alpha-Al2O3, diffusion of interstitial In, path: the lowest for long-range travel, charge +3 / PBEsol (remark: not checked against measurements) / lowest principal value of the migration dipole tensor, P_saddle − ⟨P_ground⟩ with the ground state averaged over its orientations (positive when it dilates the lattice) -10.6 eV / intermediate principal value of the saddle-point elastic dipole tensor relative to the orientation-averaged ground state (positive = expansive) 0.7 eV / maximum eigenvalue of the elastic dipole difference P_saddle − ⟨Pgs⟩, with ⟨ ⟩ the average over orientations (positive = expansive) 37.2 eV
bixbyite In2O3 (space group Ia-3, cubic), diffusion of interstitial Mn, path: the lowest for long-range travel, charge +3 / PBEsol (remark: depends on the cell's size; a rival form or path lies close; the supercell may bias an open shell's anisotropy; not checked against measurements) / lowest principal value of the migration dipole tensor, P_saddle − ⟨P_ground⟩ with the ground state averaged over its orientations (positive when it dilates the lattice) 3.8 eV / intermediate principal value of the saddle-point elastic dipole tensor relative to the orientation-averaged ground state (positive = expansive) 6.0 eV / maximum eigenvalue of the elastic dipole difference P_saddle − ⟨Pgs⟩, with ⟨ ⟩ the average over orientations (positive = expansive) 6.0 eV
β-Si3N4, diffusion of interstitial Ag, path: the lowest for long-range travel along one line, charge +1 / r2SCAN (remark: not checked against measurements) / lowest principal value of the migration dipole tensor, P_saddle − ⟨P_ground⟩ with the ground state averaged over its orientations (positive when it dilates the lattice) -0.3 eV / intermediate principal value of the saddle-point elastic dipole tensor relative to the orientation-averaged ground state (positive = expansive) 0.3 eV / maximum eigenvalue of the elastic dipole difference P_saddle − ⟨Pgs⟩, with ⟨ ⟩ the average over orientations (positive = expansive) 0.3 eV
3C-SiC, vacancy-assisted diffusion of substitutional N on C sites, path: the lowest for long-range travel, charge +1 / PBEsol (remark: a rival form or path lies close; not checked against measurements) / lowest principal value of the migration dipole tensor, P_saddle − ⟨P_ground⟩ with the ground state averaged over its orientations (positive when it dilates the lattice) -10.6 eV / intermediate principal value of the saddle-point elastic dipole tensor relative to the orientation-averaged ground state (positive = expansive) -6.6 eV / maximum eigenvalue of the elastic dipole difference P_saddle − ⟨Pgs⟩, with ⟨ ⟩ the average over orientations (positive = expansive) 22.6 eV